SCAN+rVV10 run on SrCaS₄ [P2/c] finished: hole mass (harmonic mean over directions) = 0.632 m_e